With harmonic transition-state theory on r2SCAN+rVV10//rev-vdW-DF2, we obtain for the elementary step HCOOH* → HCOO* + H* on C6H6-covered Mo(321) with 1.2 preadsorbed C6H6 per nm² (1.67 nm² of surface per periodic cell) (remark: the same calculation in rev-vdW-DF2 missed its lab check on clean surfaces' barriers; any barrier to entering the layer is left out) a log10(reaction probability per collision from the gas) at 300 °C, site blocking by the layer ignored of 0.0.
With r²SCAN, we obtain for a Ge vacancy near the interface of SiO2 on Si0.5Ge0.5(001) strained to Si (3.3 Å into the Si0.5Ge0.5 from interface 2, at a site bonded to 2 Ge + 2 Si, Fermi level at the VBM of Si0.5Ge0.5, against Ge) (remark: one site in one model; a nearby site is lower; a lower state of another sort isn't counted; includes a wider rearrangement of the stack; its rebonding leaves an atom further out short of a bond; not checked against measurements) a ΔHf (q = -2) of 4.42 eV.
Calculations on an O atom (neighbours Zn at 1.97 Å (which has 3 O), Zn at 1.98 Å (4 O), Zn at 1.98 Å (3 O), Zn at 1.98 Å (4 O); 2.65 Å from the defect) at an O vacancy (charge 0; the missing O was bonded to 4 Zn; nearest metals Zn at 1.5 Å, Zn at 1.8 Å, Zn at 1.9 Å, Zn at 2.5 Å and Zn at 3.3 Å) in non-crystalline Ga-Zn oxide of metal composition Ga:Zn = 1:5 with HSE06 ΔSCF on r2SCAN geometries (remark: not checked against measurements; a learned potential made the glass) yield an O 1s XPS binding energy shift vs. the mean over O atoms in the defect-free film of -0.17 eV.
With HSE06, we obtain for a substitutional Sn impurity paired with an interstitial Cu atom in diamond cubic Si (Fd-3m, cubic) (charge 0, spin 1/2, about C2v symmetry, nucleus: Si with 4 Si at 2.36 to 2.38 Å and 1 Cu at 2.77 Å, 2.77 Å from the atom with the most spin) (remark: probably depends on the cell's size; the isotropic part lacks core polarization) a Fermi-contact hyperfine coupling a for silicon-29 of -28.1 MHz and a ²⁹Si anisotropic HFCC A_aniso (A∥ = A_iso + 2A_aniso) of -0.36 MHz.
Calculations on an interstitial P atom in TiAl3 (I4/mmm, tetragonal) (minimum-energy P site, neighbors: 5 Al and 4 Ti, with Al dislodged from host lattice sites) with r²SCAN yield a nearest P–Al separation of 2.27 Å, a nearest P–Ti separation of 2.81 Å and an off-center displacement of P from the vacancy at the nearest ideal Al site of 1.20 Å.
Calculations on an O atom (in O3Ru; bonded to Ru, and to Si of the surface) of reacted RuO4 (split into O2Ru (on Ge and Si), O (on Ge and Si) and O (on Si)) on Cl-terminated Si0.5Ge0.5(100)-(2×1) (one Cl per dimer atom) (coverage = 0.82/nm2) with HSE06 ΔSCF on r2SCAN+rVV10 geometries (remark: not checked against measurements; one random arrangement of the alloy; other products may be lower) yield an O 1s binding energy shift relative to O bonded to Ru in gas-phase RuO4 of -3.24 eV.
Calculations on the reaction Rh(acac)(CO)2* → Rh(acac)(CO)* + CO* on Rh(211) precovered with 4.5 Si per nm² (1.78 nm² cell, acac: acetylacetonate) with optB88-vdW//rev-vdW-DF2 (remark: the same calculation in rev-vdW-DF2 missed its lab check on clean surfaces' barriers) yield a transition-state energy relative to the adsorbed reactant of 0.78 eV and a transition-state energy relative to the gas-phase reactant of -2.66 eV.
With r2SCAN+rVV10, we obtain for the band of the rock of CH3 bonded to N (the 2nd highest in wavenumber of 3 such; one mode per cell) at the reacting site before the step SiMe3* → SiMe2* + Me* (earlier: SiMe3(NMe2) dissociates at its bond to NMe2) on bare Al(111) (1.1 nm² cell) (remark: such values missed their lab check in r2SCAN+rVV10) a harmonic frequency of 1155 cm^-1 and a harmonic wavenumber with deuterium substituted for hydrogen of 938 cm^-1.
With HSE06-D3(BJ)//r2SCAN+rVV10, we obtain for the reaction O-Ge(OMe)3* + H2O → O-Ge(OH)(OMe)2* + MeOH (co-reactant's ligand exchange; following O-H* + Ge(OMe)4 → O-Ge(OMe)3* + MeOH; the grafted Ge is bonded to one O of the surface) on α-cristobalite SiO2(101) surface with 4.9 single silanol groups/nm² (calculated in a cell of 1.63 square nanometers) (remark: r2SCAN+rVV10 missed its lab check on barriers; a higher saddle may lie on the way) an activation barrier, largest rise from a minimum to a saddle of 0.91 eV, an energy of the activated complex with the isolated reactants taken as zero of 0.15 eV, a backward barrier, taken as the largest minimum-to-saddle rise of 0.78 eV and an overall ΔE‡ including the desorption step (greatest rise from any state to any that follows it) of 0.91 eV.
Calculations on CHNH* → HCN* + H* on Pt(111) with rev-vdW-DF2 yield a d(N–H) at the transition state for the bond being cleaved of 1.45 Å, an imaginary frequency of the transition state (magnitude, rigid slab) of 1174 cm^-1, a net Bader charge of the adsorbate at the transition state of -0.14 e and a ΔZPE‡ (forward) of -0.23 eV.
Calculations on Ti on Mg's site next to a vacancy of O in MgO (Fm-3m) (charge +1, spin 1/2, about C2v symmetry, nucleus: O with 6 Mg at 2.09 to 2.11 Å, 4.67 Å from the atom with the most spin, mean of 2 alike) with HSE06 yield a ¹⁷O isotropic hyperfine coupling constant of 2.37 MHz, a ¹⁷O dipolar hyperfine coupling T (A∥ = a_iso + 2T) of 0.20 MHz, a CQ(¹⁷O) of -0.28 MHz, an asymmetry parameter of the electric-field-gradient (EFG) tensor of 0.42, a ∫(ρ↑ − ρ↓) dV over the atom's Voronoi cell of -0.002 electrons and a p-orbital spin population in the atom's PAW sphere of -0.001 electrons.
Calculations on Nb incorporated on the Zr sublattice paired with Y incorporated on the Zr sublattice in baddeleyite (ZrO2) (lowest-energy configuration for each charge state) with DD-r2SCAN (remark: not checked against measurements) yield a charge-state transition level (1+/0) referenced to the VBM of 0.77 eV, a pressure derivative of the (+1/0) level position above the valence-band maximum of 1 meV/GPa and a pressure coefficient of the (+1/0) transition level relative to the conduction band, as depth below the CBM of 1 meV/GPa.
Calculations on CO/Si-terminated Mo3Si(110) with an O precoverage of 17.0 nm⁻² (1.35 nm² of surface per periodic cell) with rev-vdW-DF2 (remark: the surface itself rearranges; the layer rearranges into a lower form than its reference; the search may have missed a lower arrangement of the layer; may include a further rebuilding of the surface) yield a net QTAIM charge on the adsorbate of -0.02 e, a ΔWF on adsorption of -0.47 eV and a highest harmonic wavenumber of the adsorbate of 2165 cm^-1.
Calculations on an O atom (bonded to 2 In and 2 Zn; 2.97 Å from the defect) at an O vacancy (charge +2; the missing O was bonded to 4 Zn; nearest metals Zn at 2.2 Å, Zn at 2.2 Å, Zn at 2.3 Å, Zn at 2.6 Å and In at 2.9 Å) in non-crystalline In-Zn oxide of metal composition In:Zn = 1:5 with HSE06 on r2SCAN geometries (remark: such values missed their lab check; a learned potential made the glass) yield a ¹⁷O quadrupolar coupling constant C_Q of 2.15 MHz.
With DD-PBE0 on HSE06 geometries, we obtain for Cd incorporated on the Al sublattice in sapphire (Al2O3) (charge 0, spin 1/2, about C1 symmetry, nucleus: O with 3 Al at 1.81 to 1.93 Å and 1 Cd at 2.06 Å, 2.99 Å from the atom with the most spin) a ¹⁷O isotropic hyperfine coupling constant of -4.72 MHz, a ¹⁷O dipolar hyperfine coupling T (A∥ = a_iso + 2T) of -9.49 MHz, a CQ(¹⁷O) of 2.15 MHz and a ∫(ρ↑ − ρ↓) dV over the atom's Voronoi cell of 0.050 electrons.
Calculations on O on As's site next to S on As's site in zinc-blende GaAs (F-43m) (charge +1, spin 1/2, about Cs symmetry) with HSE06 (remark: this charge is never the stable one) yield a combined contribution of all arsenic atoms to the net spin magnetisation of 0.29 electrons, a combined contribution of all gallium atoms to the net spin magnetisation of 0.57 electrons, a combined contribution of all oxygen atoms to the net spin magnetisation of 0.08 electrons and a combined contribution of all sulfur atoms to the net spin magnetisation of 0.06 electrons.
Calculations on (310) cleavage of C (Fd-3m, cubic) (cleaved through an atomic plane, its atoms divided between the two surfaces) with PBEsol on rescaled r2SCAN geometries (remark: not checked against measurements; may be of another magnetic state; this cut was chosen for its relaxed work, and a flat one may break fewer bonds) yield an unrelaxed work of separation (both surfaces combined) of 16.87 J m-2 and a peak cohesive stress in unrelaxed cleavage, approximated by the stress at r2SCAN's peak-stress opening of 186.1 GPa.
Calculations on Pt on Cd's site in Mg3CdTe4 (P-43m) (an ordered alloy) with DD-RSH-CAM yield a zero-phonon line (ZPL) for hole capture at q = -1 of 1.81 eV, a lattice reorganization energy λ (h⁺ capture, initial q = -1) of 0.31 eV, a mean phonon energy of the q → q + 1 hole-capture transition with q = -1 of 23 meV, a lower bound on the Huang–Rhys factor S for hole capture in charge state -1 of 13.5, a classical barrier height Eb for nonradiative h⁺ capture at q = -1 of 1.85 eV and an Eem (radiative h⁺ capture, initial charge -1) of 1.51 eV.
With PBE0-D3(BJ)/SMD//B3LYP-D4 with 12 explicit outer waters, we obtain for H⁺ release from aqueous [Cu(NO3)(H2O)5]⁺ with elimination of H2O to form dissolved [Cu(NO3)(OH)(H2O)3] (ligand, in any protonation state: nitrate) (remark: the same calculation in ωB97M-V/SMD missed its lab check; the method's mean absolute error on like measurements is 2.2 log units) a pK_a at 25 °C of 3.6.
With RPBE on r2SCAN geometries, we obtain for Fe on Si's site in Ti5Si3 (P63/mcm) a μ(Fe) of 1.19 Bohr magnetons.
With ωB97M-V/SMD//B3LYP-D4, we obtain for Al–As bond cleavage in AlCl2(H2O)-AsH2 (a cluster model of AlAs) by HCl in aqueous solution (3 additional explicit water molecules, 1 M preassociated etchant, incoming ligand binds to the metal first) (remark: this method missed its lab check; the metal has fewer neighbors than in many solids, so may react far more easily than its film; the metal may hold too few waters; ωB97M-V's barriers on metals are below measured ones) a free energy of activation ΔG_act (25 °C, max. rise from reactants or any prior minimum) of 47.5 kJ mol⁻¹ and a log10(k_Eyring/s⁻¹) per bond at 25 °C with 1 mol/L pre-associated etchant of 4.5.
Calculations on gaseous RhMe3 (name: trimethylrhodium) with binary-encounter-Bethe (BEB) theory on G0W0 levels//ωB97X-D3(BJ) (remark: not checked against measurements) yield an electron-impact total ionization cross section (TICS) at 10 eV of 0.622 Å², an electron-impact total ionization cross section (TICS) at 12 eV of 1.76 Å², an electron-impact total ionization cross section (TICS) at 15 eV of 4.03 Å², an electron-impact total ionization cross section (TICS) at 20 eV of 8.14 Å², an electron-impact total ionization cross section (TICS) at 30 eV of 13.5 Å² and an electron-impact total ionization cross section (TICS) at 50 eV of 17.4 Å².
With CCSD(T)//ωB97X-D3(BJ), we obtain for the gas-phase insertion Al(CH3)2Cl + GeH2 → Al(GeH2Cl)(CH3)2 (remark: the bond is only partly broken in the product) a ΔrH(298 K) of -109.0 kJ mol⁻¹.
Calculations on the reaction Si-O + HF → Si-F + H-O of one molecule with one Si-O bond in amorphous Y2Si2O7 (at one 1.57 Å bond picked for a low transition state, with the attacked Si bonded to 4 O, and the leaving O to 1 Si and 2 Y at angles of 125° and 140° to the bond, in the product) with r2SCAN+rVV10 (remark: a learned potential made the glass; other bonds change too; the attacked bond doesn't fully break) yield a r(Si_attacked–O_leaving) of 1.63 Å, a d(Si–F) between the attacked atom and the F from the molecule of 1.80 Å, a r(F_mol···H_transferred) of 2.02 Å and a distance d(O–H) between the leaving and transferred atoms of 1.04 Å.